DFT results

Q: What does PBEsol on HSE06 geometries give for the (Y<sub>Al</sub>–Li<sub>Al</sub>) defect complex in wurtzite aluminium nitride (charge -1, spin 1/2, about Cs symmetry, nucleus: Al with 4 N at 1.87 to 1.90 Å, 3.09 Å from the atom with the most spin)?
A: The ²⁷Al quadrupolar coupling constant is -1.70 MHz and the site spin magnetisation (Voronoi-cell integration) is 0.000 electrons.